compound, symmetry, case, theory, interatomic distance of the most elongated Ta-N neighbor pair at 0% applied shear strain [Å], interatomic distance of the most elongated Ta-N neighbor pair at 1.4% applied shear strain [Å], interatomic distance of the most elongated Ta-N neighbor pair at 3.5% applied shear strain [Å], interatomic distance of the most elongated Ta-N neighbor pair at 7% applied shear strain [Å], interatomic distance of the most elongated Ta-N neighbor pair at 10.5% applied shear strain [Å], interatomic distance of the most elongated Ta-N neighbor pair at 14% applied shear strain [Å]
TaN (tantalum mononitride), P6̄2m, "ε structure, shear loading along [0001] on (011̄0), remaining stress components relaxed to zero", DFT-r2SCAN, 2.164, 2.179, 2.202, 2.244, 2.291, 2.343